Computed values

Formula; Symmetry; Functional; ρ(300 K) [micro-ohm cm]
Zr5Al2C3; R-3m; r2SCAN; 30.0
Zr2Zn3Ga3; Pmmm; r2SCAN; 9.8